DFT results

clean (0001) surface of cobalt, reaction MoO2Br2 → MoOBr2* + O*, 0.84 nm² surface unit cell, gas-phase pressure of 10 Pa by transition-state theory on optB88-vdW//r²SCAN+rVV10 (remark: r2SCAN+rVV10 missed its lab check on sticking probabilities; from a constrained structure, not a true saddle; the adsorbed molecule has a nearly broken bond; with estimated vibrations) -> decadic logarithm of the rate coefficient in s⁻¹ for reaction out of the adsorbed state at 250 °C 6.2